Computed values

When La3Ru2Au intermetallic (space group P4/mmm, tetragonal) is calculated with r2SCAN meta-GGA, the average net Bader charge per La atom is 1.27 e, the average net Bader charge per Ru atom is -1.36 e and the average net Bader charge per Au atom is -1.09 e.